Simulation summary

According to harmonic transition-state theory on r2SCAN+rVV10//rev-vdW-DF2, the reaction HF* → F* + H* on Ni/Si-terminated NiSi(111) (remark: the same calculation in rev-vdW-DF2 missed its lab check on barriers) has a 200 °C forward rate constant, log10(k/s⁻¹) of 10.8, a 300 °C forward rate constant, log10(k/s⁻¹) of 10.9, a 400 °C forward rate constant, log10(k/s⁻¹) of 10.9, a log10 of the reverse rate coefficient in s⁻¹ per surface site at 300 °C, for unit coverages of the reacting species of -9.2 and a log10 of the probability of reaction per surface impingement from the gas at 300 °C of -0.9.
According to optB88-vdW//rev-vdW-DF2, the reaction Ru(CH2CHCHCH2)(CO)3(g) + 11/2 O2(g) → Ru(s) + 7 CO2(g) + 3 H2(g) (remark: this method missed its lab check, putting depositions too far uphill) has a ΔE<sub>elec</sub> of reaction of -23.05 eV, a free energy of reaction, ΔG<sub>r</sub>, at 200 °C and a partial pressure of 1 bar for each gas of -25.06 eV, a free energy of reaction, ΔG<sub>r</sub>, at 300 °C and a partial pressure of 1 bar for each gas of -25.40 eV and a free energy of reaction, ΔG<sub>r</sub>, at 400 °C and a partial pressure of 1 bar for each gas of -25.76 eV.
At the r2SCAN+rVV10 level, the reaction Si-O + H2 → Si-H + H-O of one molecule with one Si-O bond in organosilicate glass (SiCOH) with CH3/Si = 1 (Si<sub>22</sub>C<sub>22</sub>O<sub>33</sub>H<sub>66</sub> model) (selected typical bond: 1.64 Å, target Si coordination: 2 O and 2 C, leaving O coordination: 2 Si, bond angle at that O: 149°, reported for the reaction's final state) (remark: the glass is a bond-switching model) shows a net charge on the attacked Si by Bader partitioning of 2.88 e, a net Bader charge on the departing O of -1.45 e, a net Bader charge on the reacting molecule's attacking H of -0.67 e and a partial charge (Bader) on the transferred H of 0.63 e.
At the transition-state theory on optB88-vdW//r2SCAN+rVV10 level, the reaction O-H* + InMe3 → O-InMe2* + CH4 (InMe3 = trimethylindium) on amorphous Al<sub>2</sub>O<sub>3</sub> with 7.2×10¹⁴ OH/cm² (1.11 nm² surface unit cell, gas-phase pressure of 10 Pa) (remark: r2SCAN+rVV10 missed its lab check on sticking probabilities; one patch of a glass that a learned potential made; the slab has a lower form; with estimated vibrations) shows a log10 of the backward rate constant (s⁻¹) at 250 °C of -3.2 and a log10 γ (γ = reaction probability per collision) at 250 °C of 0.0.
At the r2SCAN+rVV10 level, an isolated slab with 6 metal-atom layers built from bulk P21/c Hf<sub>0.5</sub>Zr<sub>0.5</sub>O<sub>2</sub> in the (001) orientation (Hf/Zr alternating plane by plane, 2×1 in-plane cell, unpassivated) (remark: not checked against measurements) shows an effective coordination number CN_eff for cation plane 1, starting from the termination with the higher vacuum level of 4.9, an effective coordination number CN_eff for cation plane 2, starting from the termination with the higher vacuum level of 6.5, an effective coordination number CN_eff for cation plane 3, starting from the termination with the higher vacuum level of 6.6, an effective coordination number CN_eff for cation plane 4, starting from the termination with the higher vacuum level of 6.6, an effective coordination number CN_eff for cation plane 5, starting from the termination with the higher vacuum level of 6.3 and an effective coordination number CN_eff for cation plane 6, starting from the termination with the higher vacuum level of 4.9.
According to optB88-vdW//rev-vdW-DF2, Cl transfer from TiCpCl3* to AlH(CH<sub>3</sub>)<sub>2</sub>* giving TiCpCl2* and AlH(CH<sub>3</sub>)<sub>2</sub>Cl* on Al-terminated γ-TiAl(110) (remark: this method puts whole depositions too far uphill; a bond is so stretched that an adsorbate may be little more than its pieces) has an energy of reaction with all species adsorbed separately of -0.86 eV.
At the CCSD(T)//ωB97X-D3(BJ) level, gaseous SiH(NHtBu) (name: (tert-butylamido)hydridosilicon) (remark: not checked against measurements; more diffuse functions might bind the anion more; the ion is at best metastable) shows an adiabatic electron affinity (EA_a) of -0.01 eV and a first VDE of the corresponding monoanion of 0.16 eV.
According to r2SCAN+rVV10, P42/nmc tetragonal Hf<sub>0.25</sub>Zr<sub>0.75</sub>O<sub>2</sub>, Sc on 6.25% of cation sites, compensating O vacancies on 1.56% of O sites (σ = 0, single SQS configuration, Zr<sub>23</sub>Hf<sub>7</sub>Sc<sub>2</sub>O<sub>63</sub>) has an average effective coordination number of Sc of 6.4, a mean interatomic distance from Sc to its bonded neighbors of 2.151 Å, an average effective coordination number of Zr of 6.8, a mean interatomic distance from Zr to its bonded neighbors of 2.159 Å, an average effective coordination number of Hf of 6.6 and a mean interatomic distance from Hf to its bonded neighbors of 2.136 Å.
According to r2SCAN meta-GGA, a Ga atom (bonded to 4 O; 3.65 Å from the defect) at interstitial H (charge +1; as a hydroxyl; nearest metals Ga at 2.4 Å, Ga at 2.6 Å, In at 2.7 Å, Ga at 2.9 Å and Ga at 3.6 Å) in amorphous In-Ga oxide (In:Ga = 1:5) (remark: such values missed their lab check; a learned potential made the glass) has a ⁷¹Ga quadrupolar coupling constant C_Q of 17.4 MHz and a quadrupolar asymmetry of 0.72.
At the r2SCAN meta-GGA level, cubic SrTiO<sub>3</sub> (Pm-3m, No. 221) (cubic perovskite, (110)[001] shear, remaining stress components relaxed) (remark: in r2SCAN the structure is unstable, or nearly so, even before it's strained) shows an energy increase ΔE relative to the unsheared crystal at 42% shear strain of 770.5 meV/atom, an energy increase ΔE relative to the unsheared crystal at 45.5% shear strain of 883.5 meV/atom, an energy increase ΔE relative to the unsheared crystal at 49% shear strain of 996.6 meV/atom and an energy increase ΔE relative to the unsheared crystal at 52.5% shear strain of 1106.0 meV/atom.
At the r2SCAN+rVV10 on rescaled rev-vdW-DF2 geometries level, Ru in place of one Rh atom 3.7 Å below the Rh(100) surface (remark: the same calculation in rev-vdW-DF2 missed its lab check on pure metals) shows a substitution energy of Ru for Rh relative to bulk Ru and bulk Rh of 0.07 eV.
According to B2GP-PLYP-D3(BJ)//ωB97X-D3(BJ), gaseous RhOBr (name: bromooxorhodium) (remark: the singlet is spin-contaminated, so the true gap is probably about twice this) has an E<sub>el</sub>(S = 0) − E<sub>el</sub>(S = 1) of 0.46 eV.
According to rev-vdW-DF2//r2SCAN+rVV10, N<sub>2</sub> adsorbed on the hydroxylated (110) surface of rutile SnO<sub>2</sub> carrying 4.7 terminal and 4.7 bridging OH per nm² (non-dissociative adsorption, θ = 0.78 nm⁻²) (remark: not checked against measurements; depends on the slab's thickness) has an adsorption energy, defined as E(adsorbate/surface) − E(surface) − E(free adsorbate) of -0.13 eV.
According to PBE0-D3(BJ), the gas-phase reaction Sr(NMe2)2 → SrH(NMe2) + MeN=CH2 has a modulus of the imaginary harmonic frequency of the transition structure of 160 cm-1, a R<sub>TS</sub>(C-H) for bond breaking of 2.494 Å, a R<sub>TS</sub>(Sr-N) for bond breaking of 2.568 Å and a d(Sr-H) of the forming bond in the transition state of 2.224 Å.
At the r2SCAN meta-GGA level, an O atom (bonded to 3 In and 1 Ga at 1.89 to 2.30 Å) in amorphous InGaZnO<sub>4</sub> cooled from the melt at 3 K/ps (no defects, quench #5) (remark: such values missed their lab check; a learned potential made the glass) shows a ¹⁷O quadrupole coupling C_Q (eQV_zz/h) of -2.04 MHz and a quadrupolar asymmetry of 0.58.
According to r2SCAN with HSE06 band edges, a Cu interstitial defect in MgAl<sub>2</sub>O<sub>4</sub> spinel (remark: a lower state may be missing; such peaks were too low in GaN) has an E<sub>em</sub> (radiative e⁻ capture, initial charge +2) of 3.43 eV.